| Crystal | Symmetry | Case | Method | Total spin magnetic moment of the cell [Bohr magnetons] | Largest single-site spin moment (m_max) [Bohr magnetons] |
|---|---|---|---|---|---|
| Li2Ag2TiS4 | I-42m | Sb substituting for Ti, 1 in 4 | vdW-DF-C09 | 1 | 0.169 |